Computed values

Calculations on La₂NiPt₃Ge₄ [P4̄m2, tetragonal] with r²SCAN yield a real part of the dielectric function at 633 nm of -2.4 and an imaginary part of the dielectric function at 633 nm of 12.